Simulation summary

An O atom (neighbours Ga at 1.83 Å (which has 4 O), Ga at 1.93 Å (5 O), Zn at 1.95 Å (4 O)) in InGaZnO4 quenched into the amorphous state at 270 K ps⁻¹ (defect-free, melt-quenched sample 4) was studied in r2SCAN ΔSCF (remark: not checked against measurements; a learned potential made the glass), where its ΔE_B(O 1s) with respect to the pristine-film O average equals 0.48 eV.
Within PBEsol ΔSCF on r2SCAN geometries, a defect pair of a silicon-for-hafnium substitution and an oxygen interstitial in monoclinic HfO2 in No. 14 (charge 0, on the O site with 4 Hf at 2.14 to 2.25 Å, atom: O with 1 O at 1.44 Å, 1 Si at 1.83 Å and 2 Hf at 2.30 to 2.74 Å, part of the defect) (remark: such values missed their lab check) is found to have a ΔE_B(O 1s) relative to the perfect-crystal O site average of 2.53 eV.
An O atom (in C6H15HfO3; bonded to C and Hf; one of 2 alike) of the adsorbed product of the step O-Hf(OiPr)3* + H2O → O-Hf(OH)(OiPr)2* + iPrOH (earlier: Hf(OiPr)4 monomer binds at O-H and loses OiPr as iPrOH) on α-cristobalite SiO2(101) with 4.9 single silanols per nm² (coverage 0.61 per nm²) was studied in PBEsol ΔSCF on r2SCAN+rVV10 geometries (remark: not checked against measurements; the product may have lower forms), where its core-level O 1s binding-energy shift (relative to O bonded to C and Hf in gaseous Hf(OiPr)4) equals 0.43 eV.
Within r2SCAN ΔSCF, an O atom (bonded to 2 Hf at 1.96 to 1.99 Å and 1 Ti at 2.06 Å; 2.0 Å into the monoclinic HfO2(010) from the electrode's outer plane) in a stack of MIM structure with a monoclinic HfO2(010) dielectric and TiN(001) electrodes (remark: atoms' shifts narrowly missed their lab check; one small model of the interface; the stack has a lower, rebuilt form; the shift's zero is unsure by a few tenths of an eV) is found to have an O 1s binding energy shift relative to the average in monoclinic HfO2(010) at 3 to 5.5 Å from the metal of -0.32 eV.
An O atom (neighbours In at 2.14 Å (which has 5 O), In at 2.18 Å (6 O), In at 2.29 Å (4 O), In at 2.34 Å (6 O); 2.76 Å from the defect) at an O vacancy (charge 0; the missing O was bonded to 3 In; nearest metals In at 1.7 Å, In at 2.0 Å, In at 2.1 Å, In at 3.7 Å and In at 3.7 Å) in non-crystalline In-Ga oxide of metal composition In:Ga = 3:1 was studied in HSE06 ΔSCF on r2SCAN geometries (remark: not checked against measurements; a learned potential made the glass; the structure isn't a minimum in HSE06; it may ionize in a larger cell), where its ΔE_B(O 1s) with respect to the pristine-film O average equals -0.08 eV.
An O atom (neighbours Ga at 1.83 Å (which has 4 O), Zn at 1.92 Å (4 O), In at 2.17 Å (5 O), In at 2.63 Å (6 O); 2.9 Å from the defect) at an O vacancy (charge +2; the missing O was bonded to 2 In and 1 Ga; nearest metals In at 2.3 Å, Ga at 2.4 Å, In at 2.4 Å, In at 2.7 Å and Ga at 3.5 Å) in amorphous indium gallium zinc oxide with an atomic ratio of In:Ga:Zn = 2:1:1 was studied in HSE06 ΔSCF on r2SCAN geometries (remark: not checked against measurements; a learned potential made the glass; includes a lasting rearrangement of the glass; without the cell's charged background, about 0.2 eV higher per unit of positive charge), where its ΔE_B(O 1s) with respect to the pristine-film O average equals 0.54 eV.
An aluminum interstitial in sapphire (Al2O3) (charge -1, atom: O with 4 Al at 1.82 to 2.33 Å, 3.3 Å from the defect) was studied in r2SCAN ΔSCF (remark: such values missed their lab check), where its O 1s core-electron binding energy shift (ΔCEBE) relative to the pristine lattice equals -1.03 eV, its initial-state contribution to the O 1s core-level shift relative to the perfect crystal equals -0.78 eV and its core-hole screening component of the oxygen 1s XPS chemical shift vs. the defect-free crystal equals -0.25 eV.